DFT results

Compound, Symmetry, Functional, Remark, Result
orthorhombic SnSi₃C₂Ge₂, "Pmm2, No. 25", SevenNet-0 (machine-learned potential), doubtful: it relaxed to a cell whose proportions differ from the given one's by over 8%, formation energy 0.27 eV per atom
hexagonal Pd₅Mn, "P6̄2m, No. 189", SevenNet-0 (machine-learned potential), not the ground state, elastic constant C44 26.74 GPa; Poisson's ratio (Hill average) 0.391; longitudinal speed of sound in a polycrystal 4.215 km/s; transverse speed of sound in a polycrystal 1.783 km/s; elastic Debye temperature 241.6 K